trigonal ordered In0.25Ga0.75Te in #156 by r2SCAN+D4 => formation energy from the elements -0.41 eV/atom
orthorhombic Ti3RuNi2As3 in #38 by DFT (PBE) => formation energy from the elements -0.72 eV/atom
orthorhombic Ge2CSe6 in #21 by DFT (PBEsol) => formation energy from the elements 0.34 eV/atom
orthorhombic HfVGa4 in #47 by DFT (PBE) => formation energy from the elements -0.13 eV/atom
C14 Laves phase BaMg2 by r2SCAN meta-GGA => formation energy from the elements -0.09 eV/atom; vs measured: formation enthalpy -0.022 eV/atom (MgZn2 type (C14), 298 K)
rhombohedral TaNb2HfC3 in #160 by DFT (PBE) => formation energy from the elements -0.65 eV/atom
monoclinic Ge2Si5C in #6 by PET-MAD-S 1.6 (machine-learned potential) => formation energy from the elements 0.26 eV/atom
Ag2FBr in P4/nmm by DFT (PBE) => formation energy from the elements -0.67 eV/atom
trigonal Mg5HgS6 in #156 by WC (remark: doubtful: it includes the strain energy of another functional's geometry) => formation energy from the elements -1.22 eV/atom
PtCuSn2 in P-3m1 by PET-OMAD-S (machine-learned potential) => formation energy from the elements -0.35 eV/atom
monoclinic ZrTaSi4 in #3 by LAK (remark: doubtful: it includes the strain energy of another functional's geometry) => formation energy from the elements -0.37 eV/atom
B4AsPN2 in P-42m by r2SCAN meta-GGA (remark: doubtful: it includes the strain energy of another functional's geometry) => formation energy from the elements -0.13 eV/atom
orthorhombic BaPbRu2O6 in #44 by PW91 (remark: doubtful: it includes the strain energy of another functional's geometry) => formation energy from the elements -1.40 eV/atom
BN, sheet by PET-OMat-S (machine-learned potential) => formation energy from the elements -1.33 eV/atom
trigonal HfMoCN in #156 by optB88-vdW (remark: doubtful: it includes the strain energy of another functional's geometry) => formation energy from the elements -0.90 eV/atom
wurtzite Si0.5Ge0.5 in #186 by r2SCAN+rVV10 => formation energy from the elements 0.03 eV/atom